At the DD-PBE0 level, F_O in a-Ga₂O₃ (O position with first-shell Ga at 1.82, 1.87, 2.16 Å in the undefected host, E_F at the CB minimum, (1/2)F₂ and (1/2)O₂ as energy references) (remark: a learned potential made the glass; not checked against measurements; one site in one model) shows a formation energy of the defect in the +1 charge state of 0.46 eV and a formation energy of the defect in the -1 charge state of -0.50 eV.
According to rev-vdW-DF2, TiCl₄ on unpassivated RuO₂(110) (molecular adsorbate, areal density 0.85 nm⁻²) (remark: the same calculation in r2SCAN+rVV10 missed its lab check; at best metastable, as a reacted form is lower in r2SCAN+rVV10) has an adsorption energy E_ads (negative = exothermic) of -1.26 eV.
According to rev-vdW-DF2, the band of the torsion of OH2 bonded to Ga (mixed with the bend of OH bonded to Ga; the highest in wavenumber of 3 such; one mode per cell) on GaN(0001) surface with 75% of the surface Ga sites terminated by OH and 25% by H₂O (1.0 nm² surface cell) (remark: the slab has an unscreened polarization field) has a harm. freq. of 839 cm⁻¹.
According to ωB97M-V/SMD//B3LYP-D4, the first intermediate in the aqueous cleavage of the Si-O bond of Si(OH)3-OAl(OH)3⁻ (a cluster model of a silicate of Al) by HF (3 further explicit waters, etchant at 1 mol/L, associative path; at this point: adduct) has a Si-O WBO (bond to leaving group) of 0.74, an IAO-derived charge of the silicon center of 1.89 e, an IAO charge q(O) of the leaving atom of -1.08 e and a bond order (Wiberg) of the new Si–F linkage of 0.39.
At the HSE06 on r2SCAN geometries level, an O atom (neighbours Zn at 1.97 Å (which has 4 O), In at 2.15 Å (5 O), In at 2.22 Å (6 O), In at 2.28 Å (5 O); 5.39 Å from the defect) at an O vacancy holding one H (charge 0; as H on metal; the missing O was bonded to 2 In and 2 Zn; nearest metals In at 2.0 Å, Zn at 2.1 Å, In at 2.2 Å, Zn at 2.3 Å and Zn at 3.0 Å) in In-Zn-O in the amorphous phase (In:Zn at. ratio 1:1) (remark: not checked against measurements; a learned potential made the glass; it may ionize in a larger cell; this form is never the stable one in HSE06) shows a ¹⁷O isotropic hyperfine coupling constant of -52.2 MHz, a smallest-magnitude principal value of the ¹⁷O hyperfine tensor of -39.6 MHz, a ¹⁷O HFC tensor principal value of intermediate magnitude of -39.8 MHz and an oxygen-17 principal hyperfine parameter A of largest magnitude of -77.4 MHz.
According to HSE06 on r2SCAN geometries, InGaZnO₄ (space group R3m) doped with 3.1×10²¹ cm⁻³ H on 6.25% of the O sites (crystal with Ga and Zn in separate layers, periodic array of neutral dopants, site beside 1 Ga and 3 Zn, at the undoped r2SCAN lattice, no spin-orbit coupling) (remark: this method missed its lab check; the Fermi level is uncertain) has an ε_F − ε_v of 4.896 eV and an energy upshift ΔE of the fundamental absorption edge of 1.907 eV.
According to PBEsol on HSE06 geometries, a carbon-on-oxygen substitution in ordered Hf₀.₅Zr₀.₅O₂ [Pc] (polar orthorhombic phase, Hf and Zr in alternate (001) planes, charge +1, spin 1/2, on the O site with 2 Hf and 2 Zr at a mean 2.19 Å, about C1 symmetry, nucleus: O with 1 C at 1.43 Å, 2 Zr at 2.14 to 2.17 Å and 2 Hf at 2.72 to 2.75 Å, 1.43 Å from the atom with the most spin) (remark: this charge is never the stable one) has a ¹⁷O hyperfine coupling (A_xx + A_yy + A_zz)/3 of -5.43 MHz, a ¹⁷O dipolar hyperfine coupling T (A∥ = a_iso + 2T) of -18.9 MHz, a C_Q(¹⁷O) of -7.16 MHz and a local spin population from Voronoi analysis of 0.114 electrons.
According to transition-state theory on HSE06-D3(BJ)//r2SCAN+rVV10, the reaction Si2H6(g) + H* → Si2H5* + H2(g) (exchange with a surface group; the molecule's Si atom gives one of its own H atoms to the leaving group, and takes the surface's) at a surface Si atom on H/Si(001)-(2×1) (2.36 nm² supercell) (remark: not checked against measurements) has a log10 of the rate coefficient in s⁻¹ for crossing the barrier out of the adsorbed state at 800 °C of 3.7 and a log10 of the rate coefficient in s⁻¹ for crossing the barrier out of the adsorbed state at 1000 °C of 5.4.
According to LDA + Kubo-Greenwood on PBEsol geometries, Si randomly substituted for V in vanadium disilicide (VSi₂) [P6₂22] (concentration 17% on the vanadium sublattice, 5.8 per 100 sites overall, frozen ions, orientationally averaged) (remark: not checked against measurements; the host has few or slow carriers, so it may be off severalfold) has an electrical resistivity in the T → 0 limit of 180 uOhm cm and a concentration-normalised residual resistivity of the defects of 31 μΩ cm per % of sites.
According to r2SCAN+rVV10 on rescaled r2SCAN geometries, vacancy-trapped carbon in palladium (Pd) [Fm3̄m] (remark: not checked against measurements; run without spin, though r2SCAN would give the crystal moments; a site further from the vacancy may bind it more) has a log10 of the vacancy concentration per host atom required to trap 50% of the C at 100 °C of -1.3, a log10 of the vacancy concentration per host atom required to trap 50% of the C at 400 °C of -1.0 and a log10 of the vacancy concentration per host atom required to trap 50% of the C at 800 °C of -0.9.
According to HSE06 ΔSCF on r2SCAN geometries, a Ga atom (neighbours O at 1.86, 1.87, 1.88 and 1.88 Å; nearest metal Ga at 2.68 Å; 2.51 Å from the defect) at an O vacancy (charge +2; the missing O was bonded to 2 Ga and 1 Zn; nearest metals Ga at 2.5 Å, Ga at 2.9 Å, Zn at 3.0 Å, Ga at 3.6 Å and In at 3.8 Å) in low-density amorphous InGaZnO₄ (4.75 g/cm³) (remark: not checked against measurements; a learned potential made the glass; without the cell's charged background, about 0.2 eV higher per unit of positive charge) has a Ga 2p XPS binding energy shift vs. the mean over Ga atoms in the defect-free film of 0.85 eV.
At the transition-state theory on r2SCAN+rVV10 level, the reaction RuCp2 → C10H9Ru* + H* (by C-H scission, on the surface's metal atoms; RuCp2 = bis(cyclopentadienyl)ruthenium) at a full inhibitor layer of bis(dimethylamino)dimethylsilane (bound by SiMe2(NMe2)2 → SiC4H12N* + C2H6N*; 1.1 per nm²) on bare TiN(100) (1.78 nm² cell, gas at 10 Pa) (remark: not checked against measurements; with estimated vibrations) shows a log10 k_r (reverse reaction, k_r in s⁻¹) at 250 °C of 2.4 and a base-10 logarithm of the reactive sticking coefficient, 250 °C of -14.4.
According to HSE, oxygen vacancy in amorphous mixed In–Zn oxide, metal ratio In:Zn = 1:2 (site-averaged, Fermi level at the conduction band minimum (n-type limit), ½O₂ reference) (remark: a learned potential made the glass; not checked against measurements; some of its traps are shallow in r2SCAN, and may ionise in a larger cell) has a formation energy of the defect in the 0 charge state of 3.15 eV.
At the HSE06 ΔSCF level, an O atom (bonded to 3 Al at 1.79 to 1.82 Å; 4.4 Å from the defect's centre; 0.8 Å into the amorphous Al2O3 from the interface) at an O vacancy (charge 0; 5.1 Å into the amorphous Al2O3 from the interface) in a stack of amorphous Al2O3 on amorphous InGaZnO4 (remark: atoms' shifts narrowly missed their lab check; one small model of the interface) shows an O 1s BE shift vs. the same atom without the defect of -0.15 eV.
At the CCSD(T)//ωB97X-D3(BJ) level, the protonolysis reaction Rh(CH₂CHCH₂)(CO)₂(g) + HCl(g) → RhCl(CO)₂(g) + CH₃CHCH₂(g) (remark: the same calculation in ωB97M-V missed its lab check on activation energies; a lower saddle may exist; its basis overbinds saddles with such heavy atoms, so the barrier is probably too low) shows a 298 K activation enthalpy for the singlet channel measured from the separated-reactant asymptote of 69.4 kJ/mol.
According to HSE06 on r2SCAN geometries, a Ga atom (bonded to 4 O; 3.79 Å from the defect) at an O vacancy (charge 0; the missing O was bonded to 2 Ga and 1 Zn; nearest metals Zn at 1.6 Å, Ga at 1.6 Å, Ga at 2.7 Å, Zn at 3.7 Å and Ga at 3.7 Å) in amorphous Ga-Zn oxide (Ga:Zn = 1:1) (remark: such values missed their lab check; a learned potential made the glass) has a nuclear quadrupole coupling constant C_Q of ⁷¹Ga of 13.0 MHz.
At the B2GP-PLYP-D3(BJ)//ωB97X-D3(BJ) level, the gas-phase dissociative electron attachment e⁻ + SeH(SiMe3) → Se(SiMe3)⁻ + H (remark: not checked against measurements) shows a 0 K thermochemical limit for the reaction of 0.79 eV.
At the scalar-relativistic Hartree-Fock level, a neutral Sn atom interacting with a neutral La atom in vacuum (state: lowest found, energy reference: free atoms) (remark: not checked against measurements) shows an interatomic potential at 1.4 Å of 71.51 eV, an interatomic potential at 1.5 Å of 50.63 eV, an interatomic potential at 1.6 Å of 35.78 eV, an interatomic potential at 1.8 Å of 17.41 eV, an interatomic potential at 2 Å of 8.174 eV and an interatomic potential at 2.2 Å of 3.588 eV.
At the r²SCAN level, a hydrogen interstitial in corundum (alumina) (charge state -1) shows a q_Bader(Al) averaged over 2 atoms 1.6 Å from the defect center of 2.50 e, a q_Bader(O) averaged over 6 atoms 2.1 Å from the defect center of -1.68 e, a q_Bader(Al) averaged over 6 atoms 2.8 Å from the defect center of 2.51 e, a Bader charge of one O atom 3.3 Å from the defect center of -1.68 e and a q_Bader(O) averaged over 6 atoms 3.5 Å from the defect center of -1.67 e.
At the r2SCAN+rVV10 level, an adsorbed ruthenium cluster of 2 atoms on single-layer WSe₂ (lowest-energy structure lying parallel to the surface) (remark: the flat form isn't level) shows a shortest Ru-Ru internuclear distance in the cluster of 2.30 Å, a shortest distance to a surface Se atom of 2.33 Å, an overall charge state of the cluster from Bader charge analysis of 0.32 e, a net spin magnetisation of the cluster by Hirshfeld partitioning of 3.5 μ_B and a cluster–support adhesion energy, E_adh (gas-phase cluster fixed in the adsorbed geometry as reference, positive for binding) of 2.24 eV.
According to PBE0-D3(BJ)//ωB97X-D3(BJ), the gas-phase dissociative electron attachment e⁻ + BMe2(PH3) → BMe(PH3)⁻ + CH3 (remark: not checked against measurements) has a 0 K thermochemical limit for the reaction of 3.65 eV.
At the harmonic transition-state theory on r2SCAN+rVV10//rev-vdW-DF2 level, the surface reaction AlH(CH₃)₂* + TiBr₄* → AlH(CH₃)₂Br* + TiBr₃* on the Al-terminated γ-TiAl(110) surface (remark: the same calculation in rev-vdW-DF2 missed its lab check on barriers; a bond is so stretched that an adsorbate may be little more than its pieces; the energy of spin polarization is rev-vdW-DF2's; the barrier may be too low, as DFT didn't follow the whole path; the slab's lower magnetic state isn't used) shows a log10 of the reverse rate constant in s⁻¹ at 300 °C, per site at unit coverages of 0.6.
At the transition-state theory on r2SCAN+rVV10 level, the reaction N-H* + HfCp(NMe2)3 → N-Hf(C5H5)(NMe2)2* + HNMe2 (HfCp(NMe2)3 = (cyclopentadienyl)tris(dimethylamido)hafnium) at a full inhibitor layer of butanal (bound by butanal → C4H8O*; 0.9 per nm²) on amorphous Si3N4 with 4.3 NH2 and 4.3 NH per nm² (1.16 nm² cell, gas at 10 Pa) (remark: not checked against measurements; its edge-sharing tetrahedra may be unusually reactive; one patch of a glass that a learned potential made; the slab has a lower form; with estimated vibrations) shows a k_B T² d ln k/dT for the reaction from the adsorbed state at 250 °C of 0.70 eV, a log10 of the prefactor of the reaction from the adsorbed state in s⁻¹ at 250 °C of 11.1, a log10 of the forward rate constant from the adsorbed state (s⁻¹) at 250 °C of 4.3, a log10 k_r (reverse reaction, k_r in s⁻¹) at 250 °C of 9.5 and a base-10 logarithm of the reactive sticking coefficient, 250 °C of -4.6.
According to PBE0-D3(BJ)//ωB97X-D3(BJ), gaseous OsO⁺ (sextet, cation of: osmium monoxide) (remark: the doublet is spin-contaminated, so the true gap may differ much; a ground state's spin is unsure) has an electronic energy of the doublet state relative to the sextet state of 0.45 eV.